{"compound": "Li2In", "space_group": "Cmcm", "method": "DFT (r2SCAN)", "density of states within about 0.2 eV of the Fermi level [states/eV per atom]": 0.255, "shear modulus (Hill average) [GPa]": 21.35, "Young's modulus (Hill average) [GPa]": 51.93, "Poisson's ratio (Hill average)": 0.216, "longitudinal speed of sound in a polycrystal [km/s]": 3.922, "transverse speed of sound in a polycrystal [km/s]": 2.360}